formula & system & theory & remark & C_Q(¹⁷O) [MHz] \\
\hline
amorphous InGaZnO4 & O atom (bonded to 2 In and 1 Ga; 2.97 Å from the defect) at an O vacancy holding two H (charge +2; as one H on metal and a hydroxyl; the missing O was bonded to 2 In and 1 Ga; nearest metals Ga at 1.8 Å, In at 2.1 Å, In at 3.0 Å, Ga at 3.7 Å and Ga at 3.7 Å) & HSE06 on r2SCAN geometries & such values missed their lab check; a learned potential made the glass & 5.55 \\